the reaction Rh(cod)(Cp)* + O* → Rh(cyclo[CH2CH2CHCHCH2CHCHCH])(Cp)* + OH* on Rh(111) (cod: 1,5-cyclooctadiene) was studied in RPBE//rev-vdW-DF2 (remark: DFT didn't follow the whole path), where its ΔE‡ from the separately adsorbed reactants equals 1.73 eV.

Within RPBE//rev-vdW-DF2, the reaction cyclo[C(CH2)CHCHCHCH]* + O* → cyclo[C(CH)CHCHCHCH]* + OH* on Ir(211) is found to have a ΔE‡ from the separately adsorbed reactants of 1.90 eV.